Simulation summary

When LiTaNb2N4 in Pnnm, no. 58 is calculated with r2SCAN meta-GGA, the mass per unit volume is 8.79 g/cm3, the cohesion energy is 6.57 eV/atom and the DOS(E_F) is 0.037 per eV per atom.
When LiCr2F6 in P-31c, no. 163 is calculated with GGA-PBE, the maximum local moment m_max is 2.96 μB, the μ_0M_s is 0.80 T, the abs((N_↑ − N_↓)/(N_↑ + N_↓)) at E_F is 100 % and the energy of the lowest non-ferromagnetic order relative to the ferromagnetic state is 21 meV per magnetic atom.